First-principles data

gaseous TeOF2, name: difluorooxotellurium by binary-encounter-Bethe (BEB) theory on G0W0 levels//ωB97X-D3(BJ) (remark: this method missed its lab check) → total electron-impact ionization cross section at the peak 7.79 Å²
gaseous Mo(EtCp)2H, name: bis(ethylcyclopentadienyl)hydridomolybdenum by binary-encounter-Bethe (BEB) theory on G0W0 levels//ωB97X-D3(BJ) (remark: not checked against measurements) → total electron-impact ionization cross section at the peak 44.6 Å², electron energy at the ionization cross section maximum 68 eV
gaseous Co(MeCp)H, name: hydrido(methylcyclopentadienyl)cobalt by binary-encounter-Bethe (BEB) theory on G0W0 levels//ωB97X-D3(BJ) (remark: not checked against measurements) → total electron-impact ionization cross section at the peak 18.1 Å², electron energy at the ionization cross section maximum 80 eV
gaseous La(NCO)3, name: tris(isocyanato)lanthanum by binary-encounter-Bethe (BEB) theory on Hartree-Fock orbitals with an ωB97M-V threshold (remark: not checked against measurements) → total electron-impact ionization cross section at the peak 16.6 Å², electron energy at the ionization cross section maximum 91 eV